Simulation summary

Co2PdFe4 (space group I4mm)
functional: MACE-MPA-0 (machine-learned potential)
C44: 116.8 GPa
Voigt-Reuss-Hill Poisson ratio ν_VRH: 0.306
longitudinal sound velocity v_l (polycrystalline): 5.778 km s⁻¹
v_t (polycrystal): 3.054 km s⁻¹
θ_D from elastic constants: 439.8 K